{"compound": "CaCdSe2", "space_group": "I4_1/amd", "method": "r²SCAN+rVV10", "calculated density [g/cm³]": 5.31, "cohesive energy [eV/atom]": 3.72}
{"compound": "W2Ge3Si", "space_group": "P4mm", "method": "r2SCAN meta-GGA", "calculated density [g/cm³]": 11.60, "formation energy with respect to competing phases [meV/atom]": 113, "cohesive energy [eV/atom]": 5.34, "N(E_F) [per eV per atom]": 0.13}
{"compound": "As2Mg4Te", "space_group": "Fd-3m", "method": "r2SCAN meta-GGA", "calculated density [g/cm³]": 3.38, "formation energy with respect to competing phases [meV/atom]": 24, "cohesive energy [eV/atom]": 2.97}
{"compound": "IrSe8Ti4", "space_group": "P-3m1", "method": "r2SCAN meta-GGA", "calculated density [g/cm³]": 6.35, "formation energy with respect to competing phases [meV/atom]": 76, "cohesive energy [eV/atom]": 4.68, "N(E_F) [per eV per atom]": 0.49}
{"compound": "AgCl2S4Sc3", "space_group": "P1", "method": "r2SCAN meta-GGA", "calculated density [g/cm³]": 3.19, "formation energy with respect to competing phases [meV/atom]": 21, "cohesive energy [eV/atom]": 4.87}
{"compound": "ZrSi2", "space_group": "Cmcm", "method": "r2SCAN meta-GGA", "calculated density [g/cm³]": 4.87, "formation energy with respect to competing phases [meV/atom]": -4, "cohesive energy [eV/atom]": 5.67, "N(E_F) [per eV per atom]": 0.21, "observed": "density 4.9 g/cm³ (300 K)"}
{"compound": "Mg3Mo6O16Sn", "space_group": "R-3m", "method": "r2SCAN meta-GGA", "calculated density [g/cm³]": 5.30, "formation energy with respect to competing phases [meV/atom]": 79, "cohesive energy [eV/atom]": 5.59}
{"compound": "B3NiSc", "space_group": "R-3m", "method": "r2SCAN meta-GGA", "calculated density [g/cm³]": 4.86, "formation energy with respect to competing phases [meV/atom]": 110, "cohesive energy [eV/atom]": 5.99, "N(E_F) [per eV per atom]": 0.35}
{"compound": "Sn", "space_group": "Cmcm", "method": "r²SCAN+rVV10", "calculated density [g/cm³]": 5.25, "formation energy with respect to competing phases [meV/atom]": 95, "cohesive energy [eV/atom]": 3.37, "observed": "Sn (I41/amd): cohesive energy 3.12 eV per atom (0 K); Sn (white, tetragonal, I41/amd): density 7.31 g/cm³ (298 K)"}
{"compound": "Li3Mg4NaO16Sb4", "space_group": "C2", "method": "r2SCAN meta-GGA", "calculated density [g/cm³]": 4.52, "formation energy with respect to competing phases [meV/atom]": 18, "cohesive energy [eV/atom]": 4.60}
{"compound": "Pd2Se3", "space_group": "P2_1/m", "system": "spin-paired calculation", "method": "r²SCAN+rVV10", "calculated density [g/cm³]": 6.30, "cohesive energy [eV/atom]": 3.69}
{"compound": "Ba4Mn3O32P8Po", "space_group": "P-1", "method": "r²SCAN+U", "calculated density [g/cm³]": 4.24, "formation energy with respect to competing phases [meV/atom]": 22}